When Hf₃TaAl₂C₂ [P3m1] is calculated with HSE06, the heat of formation is -0.8 eV per atom.